Computed values

* CaPtSn in P4/nmm: PBEsol (remark: without LO-TO splitting) highest Γ-point phonon frequency 197 cm⁻¹
* Cu6InSn in Fm-3m: PET-OMat-S (machine-learned potential) (remark: without LO-TO splitting) highest Γ-point phonon frequency 212 cm⁻¹
* Fe3Al2Pb in P-6m2: r2SCAN (remark: without LO-TO splitting) highest Γ-point phonon frequency 357 cm⁻¹
* HgGa2S2Se2 in C2: PBEsol (remark: without LO-TO splitting) highest Γ-point phonon frequency 340 cm⁻¹